Simulation summary

r²SCAN predicts that AlN (space group P6_3mc) (wurtzite-type, compressed along [2-1-10] with transverse and shear stresses relaxed to zero) has an interatomic distance of the most elongated Al-N neighbor pair at 10% strain in compression of 1.869 Å, an interatomic distance of the most elongated Al-N neighbor pair at 12% strain in compression of 1.865 Å and an interatomic distance of the most elongated Al-N neighbor pair at 14% strain in compression of 1.860 Å.